Calculated properties

LaI3 in R-3
functional: r²SCAN+rVV10
volume: 47 Å³ per atom

hexagonal Li$_2$Gd$_2$InSn in P$\bar{6}$m2
functional: DFT (r2SCAN)
shear modulus: 32.2 GPa
Young's modulus: 79 GPa

orthorhombic KBaLaI$_6$ in Fdd2
functional: DFT (r2SCAN)
volume: 57 Å³ per atom

rhombohedral LuBiTe$_2$S in R3m
functional: r²SCAN+D4
volume: 30 Å³ per atom

rhombohedral CsRuCl$_6$ in R$\bar{3}$
functional: r²SCAN+rVV10
largest atomic moment: 1.74 μB
magnetisation: 0.00 T
lead of parallel spins over the best other order: -29 meV per magnetic atom

orthorhombic MnFeO$_4$ in Imma
functional: hybrid DFT (HSE06)
volume: 11 Å³ per atom

orthorhombic mercury(II) bromide iodide in Pnma
functional: r²SCAN+D4
net moment: 0.0 μB per atom

Sm$_2$Ru$_2$O$_7$ pyrochlore
functional: DFT (r2SCAN)
remark: 4f levels left out
calculated band gap: 0.1 eV